Calculated properties

Q: What does transition-state theory on r2SCAN+rVV10 give for tricarbonyl(trimethylenemethane)ruthenium adsorbed on a full inhibitor layer of pyridine (bound by pyridine → C5H4N* + ½ H2; 4.7 per nm²) on bare W(110) (1.48 nm² cell, gas at 10 Pa) (remark: not checked against measurements; with estimated vibrations)?
A: The log10(equilibrium coverage) of the molecularly adsorbed species at 250 °C, as a fraction of sites and with reactions neglected is -9.7.

Task: estimate the transition-state theory on r2SCAN+rVV10 result for tricarbonyl(trimethylenemethane)ruthenium adsorbed on a full inhibitor layer of CF3COOH (bound by CF3COOH + OH* → C2O2F3* + H2O; 3.4 per nm²) on a-SiO2 with a surface OH coverage of 4.1 per nm² (1.45 nm² cell, gas at 10 Pa) (remark: not checked against measurements; one patch of a glass that a learned potential made; the slab has a lower form; with estimated vibrations).
Answer: log10(equilibrium coverage) of the molecularly adsorbed species at 250 °C, as a fraction of sites and with reactions neglected -8.3

Q: What does transition-state theory on rev-vdW-DF2//r2SCAN+rVV10 give for bis(ethylcyclopentadienyl)ruthenium adsorbed on a full inhibitor layer of trimethoxy(propyl)silane (bound by Si(nPr)(OMe)3 → SiC6H15O3* + ½ H2; 1.9 per nm²), less one molecule per cell, on bare Ru(0001) (1.57 nm² cell, gas at 10 Pa) (remark: not checked against measurements; with estimated vibrations)?
A: The log10(equilibrium coverage) of the molecularly adsorbed species at 250 °C, as a fraction of sites and with reactions neglected is -3.5.

Q: What does transition-state theory on HSE06-D3(BJ)//r2SCAN+rVV10 give for bis(ethylcyclopentadienyl)ruthenium adsorbed on a full inhibitor layer of bis(dimethylamino)dimethylsilane (bound by SiMe2(NMe2)2 + H* → SiC4H12N* + C2H7N; 2.0 per nm²) on β-Si3N4(0001) surface terminated with 6.0 OH nm⁻² and 6.0 NH nm⁻² (1.50 nm² cell, gas at 10 Pa) (remark: not checked against measurements; the slab has a lower form; with estimated vibrations)?
A: The log10(equilibrium coverage) of the molecularly adsorbed species at 250 °C, as a fraction of sites and with reactions neglected is -8.7.

Q: What does transition-state theory on optB88-vdW//r2SCAN+rVV10 give for RuO4 adsorbed on clean amorphous Al2O3 (1.11 nm² cell, gas at 10 Pa) (remark: not checked against measurements; one patch of a glass that a learned potential made)?
A: The log10(equilibrium coverage) of the molecularly adsorbed species at 250 °C, as a fraction of sites and with reactions neglected is -0.5.

Task: estimate the transition-state theory on optB88-vdW//r2SCAN+rVV10 result for Mo(CO)6 adsorbed on (2×1)-O/Mo(110) with 1/2 ML of O at 3-fold sites (1.12 nm² cell, gas at 10 Pa) (remark: not checked against measurements).
Answer: log10(equilibrium coverage) of the molecularly adsorbed species at 250 °C, as a fraction of sites and with reactions neglected -9.7